At the r²SCAN level, rhombohedral Mg9Ca2Ba (R-3m, #166) shows an Im ε_inter at ħω = 3 eV of 5.6 and an Im ε_inter at ħω = 5 eV of 1.9.
According to r²SCAN, tetragonal PdMo2Nb3 (P4/mmm, #123) has an Im ε_inter at ħω = 0.5 eV of 99, an Im ε_inter at ħω = 0.75 eV of 60, an Im ε_inter at ħω = 1 eV of 46, an Im ε_inter at ħω = 1.25 eV of 46, an Im ε_inter at ħω = 1.5 eV of 45 and an Im ε_inter at ħω = 2 eV of 37.
At the r²SCAN level, monoclinic Cu2RhMg8 (C2/m, #12) shows an Im ε_inter at ħω = 3 eV of 7.7 and an Im ε_inter at ħω = 5 eV of 2.6.
At the r²SCAN level, cubic Mg13Ca (Fm-3c, #226) shows an Im ε_inter at ħω = 3 eV of 3.6 and an Im ε_inter at ħω = 5 eV of 0.63.
At the r²SCAN level, cubic RuMoWV (F-43m, #216) shows an Im ε_inter at ħω = 3 eV of 31 and an Im ε_inter at ħω = 5 eV of 17.
At the r²SCAN level, orthorhombic Ni2Fe3 (Immm, #71) shows an Im ε_inter at ħω = 0.5 eV of 44, an Im ε_inter at ħω = 0.75 eV of 32, an Im ε_inter at ħω = 1 eV of 23, an Im ε_inter at ħω = 1.25 eV of 20, an Im ε_inter at ħω = 1.5 eV of 22 and an Im ε_inter at ħω = 2 eV of 21.
At the r²SCAN level, orthorhombic Sn2GaPd8 (Immm, #71) shows an Im ε_inter at ħω = 0.5 eV of 73, an Im ε_inter at ħω = 0.75 eV of 35, an Im ε_inter at ħω = 1 eV of 24, an Im ε_inter at ħω = 1.25 eV of 20, an Im ε_inter at ħω = 1.5 eV of 18 and an Im ε_inter at ħω = 2 eV of 14.
At the r²SCAN level, tetragonal PtTiZr2 (P4/mmm, #123) shows an Im ε_inter at ħω = 0.5 eV of 75, an Im ε_inter at ħω = 0.75 eV of 57, an Im ε_inter at ħω = 1 eV of 37, an Im ε_inter at ħω = 1.25 eV of 39, an Im ε_inter at ħω = 1.5 eV of 32 and an Im ε_inter at ħω = 2 eV of 21.
According to r²SCAN+rVV10, tetragonal Bi4Ba10O3 (I4/mmm, #139) has an Im ε_inter at ħω = 0.5 eV of 23, an Im ε_inter at ħω = 0.75 eV of 9.5, an Im ε_inter at ħω = 1 eV of 3.6, an Im ε_inter at ħω = 1.25 eV of 1.8, an Im ε_inter at ħω = 1.5 eV of 1.0 and an Im ε_inter at ħω = 2 eV of 3.9.
At the r²SCAN level, hexagonal InPdHf (P-62m, #189) shows an Im ε_inter at ħω = 0.5 eV of 9.5, an Im ε_inter at ħω = 0.75 eV of 23, an Im ε_inter at ħω = 1 eV of 33, an Im ε_inter at ħω = 1.25 eV of 26, an Im ε_inter at ħω = 1.5 eV of 26 and an Im ε_inter at ħω = 2 eV of 25.
At the r²SCAN+rVV10 level, tetragonal AgBaS2 (P4/mmm, #123) shows an Im ε_inter at ħω = 0.5 eV of 0.93, an Im ε_inter at ħω = 0.75 eV of 2.4, an Im ε_inter at ħω = 1 eV of 3.8, an Im ε_inter at ħω = 1.25 eV of 4.5, an Im ε_inter at ħω = 1.5 eV of 4.5 and an Im ε_inter at ħω = 2 eV of 1.9.
At the r²SCAN level, orthorhombic Ag5IrSc6 (Immm, #71) shows an Im ε_inter at ħω = 3 eV of 8.6 and an Im ε_inter at ħω = 5 eV of 7.0.
At the r²SCAN level, orthorhombic Ga4Zn5Mg2 (Immm, #71) shows an Im ε_inter at ħω = 3 eV of 14 and an Im ε_inter at ħω = 5 eV of 2.4.
At the r²SCAN level, orthorhombic Zn2Ca2Sr (Cmmm, #65) shows an Im ε_inter at ħω = 3 eV of 2.7 and an Im ε_inter at ħω = 5 eV of 3.1.
At the r²SCAN+rVV10 level, Ca2ZnSb2 (Ibam) shows an Im ε_inter at ħω = 3 eV of 15 and an Im ε_inter at ħω = 5 eV of 8.1.
According to r²SCAN, orthorhombic AuPt2ZnO6 (Cmmm, #65) has an Im ε_inter at ħω = 0.5 eV of 4.7, an Im ε_inter at ħω = 0.75 eV of 1.5, an Im ε_inter at ħω = 1 eV of 0.64, an Im ε_inter at ħω = 1.25 eV of 0.65, an Im ε_inter at ħω = 1.5 eV of 0.70 and an Im ε_inter at ħω = 2 eV of 0.49.